{"formula": "clausthalite (lead monoselenide)", "case": "(1 1 0) surface plane, film thickness 13.1 Å", "xc": "DFT-PBEsol", "remark": "doubtful: it includes the strain energy of another functional's geometry", "specific surface energy [J m-2]": 0.40}
{"formula": "FeB-type titanium monoboride", "case": "(0 0 1) surface plane, film thickness 9.1 Å", "xc": "DFT-PBEsol", "specific surface energy [J m-2]": 3.40}
{"formula": "scheelite-type sodium rhenate(VII)", "case": "(0 0 1) surface plane, film thickness 5.8 Å", "xc": "DFT-r2SCAN", "specific surface energy [J m-2]": 0.23}
{"formula": "CoCu", "sg": "P-6m2", "case": "(11-20) surface plane, film thickness 7.4 Å", "xc": "DFT-PBEsol", "specific surface energy [J m-2]": 2.34}
{"formula": "MgCdSSe", "sg": "P3m1", "case": "(11-20) surface plane, film thickness 12.5 Å", "xc": "DFT-r2SCAN", "specific surface energy [J m-2]": 0.46}
{"formula": "In2AlP2As", "sg": "P3m1", "case": "(11-20) surface plane, film thickness 4.2 Å", "xc": "DFT (LDA)", "remark": "doubtful: it includes the strain energy of another functional's geometry", "specific surface energy [J m-2]": 0.62}
{"formula": "rutile VO2", "sg": "P42/mnm", "case": "(100) surface, 11.5 Å film", "xc": "DFT-PBE", "specific surface energy [J m-2]": 0.44}
{"formula": "GaAlSb2", "sg": "Pmc21", "case": "(0 1 0) surface plane, film thickness 7.5 Å", "xc": "SevenNet-l3i5 (machine-learned potential)", "specific surface energy [J m-2]": 0.45}
{"formula": "Ga3As2Sb", "sg": "Imm2", "case": "(0 1 0) surface plane, film thickness 6.2 Å", "xc": "PW91", "remark": "doubtful: it includes the strain energy of another functional's geometry", "specific surface energy [J m-2]": 0.59}
{"formula": "TiPtSi2", "sg": "Pmn21", "case": "(0 1 0) surface plane, film thickness 10.9 Å", "xc": "PBE+rVV10L", "remark": "doubtful: it includes the strain energy of another functional's geometry", "specific surface energy [J m-2]": 1.86}
{"formula": "fcc cobalt metal", "case": "(3 1 1) surface plane, film thickness 13.8 Å", "experiment": "Co (Fm-3m): mean surface energy = 1.95 J/m² (solid at melting point)", "xc": "DFT-PBEsol", "remark": "doubtful: it includes the strain energy of another functional's geometry", "specific surface energy [J m-2]": 2.97}
{"formula": "ferroelectric LiNbO3", "sg": "R3c", "case": "(11-20) surface, 5.1 Å film", "xc": "optB86b-vdW", "remark": "doubtful: it includes the strain energy of another functional's geometry", "specific surface energy [J m-2]": 1.10}
{"formula": "Cd3HgZnTe5", "sg": "R3m", "case": "(11-20) surface plane, film thickness 6.9 Å", "xc": "DFT-PBE", "specific surface energy [J m-2]": 0.19}
{"formula": "PdPtF6", "sg": "R-3", "case": "(11-20) surface plane, film thickness 10.5 Å", "xc": "DFT-r2SCAN", "remark": "doubtful: it includes the strain energy of another functional's geometry", "specific surface energy [J m-2]": 0.52}
{"formula": "YMnAl", "sg": "P4/nmm", "case": "(1 0 0) surface plane, film thickness 8.4 Å", "xc": "DFT (LDA)", "remark": "doubtful: it includes the strain energy of another functional's geometry", "specific surface energy [J m-2]": 1.63}
{"formula": "Fe (elemental iron)", "sg": "Fm-3m", "case": "(1 1 1) surface plane, film thickness 7.9 Å", "experiment": "Fe (bcc, Im-3m): mean surface energy = 2.1 J/m²", "xc": "PET-MAD-S 1.6 (machine-learned potential)", "specific surface energy [J m-2]": 2.85}
{"formula": "VCoSi", "sg": "Pnma", "case": "(1 0 0) surface plane, film thickness 5.9 Å", "xc": "DFT-PBEsol", "specific surface energy [J m-2]": 3.42}
{"formula": "hcp metallic silver", "sg": "P63/mmc", "case": "(0001) surface plane, film thickness 18.8 Å", "experiment": "Ag (Fm-3m): mean surface energy = 1.14 J/m²", "xc": "PET-MAD-S 1.6 (machine-learned potential)", "specific surface energy [J m-2]": 0.90}
{"formula": "In3P2As", "sg": "I-4m2", "case": "(1 0 0) surface plane, film thickness 4.2 Å", "xc": "PBE+D4", "remark": "doubtful: it includes the strain energy of another functional's geometry", "specific surface energy [J m-2]": 0.65}
{"formula": "Ti2SiGe", "sg": "Pmn21", "case": "(1 0 0) surface plane, film thickness 3.7 Å", "xc": "DFT-PBEsol", "specific surface energy [J m-2]": 1.93}
{"formula": "WC-type tantalum(III) nitride", "case": "(11-20) surface plane, film thickness 4.4 Å", "xc": "DFT-PBEsol", "specific surface energy [J m-2]": 3.54}
{"formula": "TaNbN2", "sg": "Imm2", "case": "(1 0 0) surface plane, film thickness 4.4 Å", "xc": "DFT-PBEsol", "specific surface energy [J m-2]": 3.37}
{"formula": "WMo2N3", "sg": "P-6m2", "case": "(11-20) surface plane, film thickness 5.7 Å", "xc": "DFT-PBEsol", "specific surface energy [J m-2]": 2.19}
{"formula": "ThCr2Si2-type BaRh2As2", "sg": "I4/mmm", "case": "(101) surface, 3.8 Å film", "xc": "rev-vdW-DF2", "specific surface energy [J m-2]": 1.09}
{"formula": "Ta2CS", "sg": "R-3m", "case": "(11-20) surface plane, film thickness 8.1 Å", "xc": "DFT-PBEsol", "specific surface energy [J m-2]": 2.33}
{"formula": "hexagonal dipalladium silicide", "case": "(10-10) surface plane, film thickness 16.8 Å", "xc": "DFT-PBEsol", "specific surface energy [J m-2]": 1.72}
{"formula": "BiSb3Se2Te4", "sg": "Cm", "case": "(0 1 0) surface plane, film thickness 6.3 Å", "xc": "r2SCAN+D4", "remark": "doubtful: it includes the strain energy of another functional's geometry", "specific surface energy [J m-2]": 0.46}
{"formula": "epsilon-Au3In", "case": "(1 0 0) surface plane, film thickness 4.7 Å", "xc": "DFT-PBE", "remark": "doubtful: it includes the strain energy of another functional's geometry", "specific surface energy [J m-2]": 0.37}
{"formula": "wurtzite InSb", "sg": "P63mc", "case": "(10-10) surface, 12.1 Å film", "xc": "DFT-PBE", "specific surface energy [J m-2]": 0.31}
{"formula": "In2NP", "sg": "P3m1", "case": "(11-20) surface plane, film thickness 7.8 Å", "xc": "PET-OMat-S (machine-learned potential)", "specific surface energy [J m-2]": 0.40}
{"formula": "Hf3O8", "sg": "Cmmm", "case": "(010) surface, 11.2 Å film", "xc": "DFT-PBE", "specific surface energy [J m-2]": 0.62}
{"formula": "CdSiAs2 (cadmium silicon diarsenide)", "sg": "R3m", "case": "(11-20) surface plane, film thickness 6.1 Å", "xc": "PBE+D3(BJ)", "specific surface energy [J m-2]": 0.48}